Computed values

cubic TaC (space group No. 225), Sb impurity, element-rich limits at μi = μi(pure element) or where a vacancy formation energy reaches zero, other compounds neglected / optB86b-vdW on r2SCAN geometries (remark: the same calculation in r2SCAN missed its lab check; may not be converged with the cell's size; this route is in doubt) / Ta-rich equilibrium activation enthalpy of diffusion via V_C, with its most stable site as the zero of energy 5.57 eV / activation energy for C-vacancy-mediated diffusion at equilibrium under C-rich conditions, referenced to the most stable site 7.35 eV
cubic HfC (space group No. 225), Pd impurity, element-rich limits at μi = μi(pure element) or where a vacancy formation energy reaches zero, other compounds neglected / RPBE on r2SCAN geometries (remark: the same calculation in r2SCAN missed its lab check) / Hf-rich equilibrium activation enthalpy of diffusion via V_C, with its most stable site as the zero of energy 3.22 eV / activation energy for C-vacancy-mediated diffusion at equilibrium under C-rich conditions, referenced to the most stable site 4.90 eV